{"formula": "zinc blende germanium carbide", "sg": "F-43m", "case": "neutral V_{C} center, 32-atom cell", "xc": "mBJ", "calculated widest gap near the Fermi level [eV]": 1.350, "calculated gap between filled and empty levels [eV]": 0.000}